Calculated properties

r2SCAN predicts that the (010) surface plane of Cd4HgS4Se [No. 44] (4.2 Å film) has a surface energy of 0.33 J/m².
PBEsol predicts that the (001) surface plane of Zr4Al [No. 87] (4.2 Å film) has a surface energy of 1.56 J/m².
HSE06 predicts that the (11-20) surface plane of RbPdF6 [No. 166] (11.6 Å film) (remark: doubtful: it includes the strain energy of another functional's geometry) has a surface energy of 0.01 J/m².
PET-OMAD-S (machine-learned potential) predicts that the (100) surface plane of TaNb2As [No. 82] (10.3 Å film) has a surface energy of 2.17 J/m².
PET-MAD-S 1.6 (machine-learned potential) gives the (100) surface plane of CsGeTaS5 [No. 2] (13.2 Å film) a surface energy of 0.24 J/m².
MACE-MPA-0 (machine-learned potential) predicts that the (001) surface plane of Al2Ge2O7 [No. 15] (4.6 Å film) has a surface energy of 1.33 J/m².
HSE06 predicts that the (100) surface plane of SrAg2GaGe [No. 107] (6.7 Å film) (remark: doubtful: it includes the strain energy of another functional's geometry) has a surface energy of 0.88 J/m².
HSE06 predicts that the (110) surface plane of Sc2CuS [No. 63] (10.5 Å film) (remark: doubtful: it includes the strain energy of another functional's geometry) has a surface energy of 1.42 J/m².
HSE06 predicts that the (10-11) surface plane of Ba4Au3 [No. 166] (9.4 Å film) (remark: doubtful: it includes the strain energy of another functional's geometry) has a surface energy of 0.41 J/m².
LDA predicts that the (100) surface of AlB2PAs2 [Imm2] (7.0 Å film) (remark: doubtful: it includes the strain energy of another functional's geometry) has a surface energy of 1.25 J/m².
LDA gives the (111) surface plane of Se [No. 221] (6.4 Å film) a surface energy of 0.93 J/m². In experiments on Se (P3121), the mean surface energy is 0.291 J/m² (sessile drop).
r2SCAN predicts that the (110) surface plane of Mo2Pd3 [No. 139] (3.8 Å film) has a surface energy of 2.15 J/m².
PBEsol gives the (100) surface plane of Zr8N3O2 [No. 12] (15.6 Å film) a surface energy of 1.85 J/m².
PBEsol gives the (100) surface of Ag2HgGeSe4 [I-42m] (11.8 Å film) a surface energy of 0.39 J/m².
PBEsol predicts that the (010) surface plane of B3PAsSb [No. 8] (6.8 Å film) has a surface energy of 1.54 J/m².
LDA predicts that the (11-20) surface plane of Ti4GaGeN2 [No. 187] (4.5 Å film) (remark: doubtful: it includes the strain energy of another functional's geometry) has a surface energy of 2.38 J/m².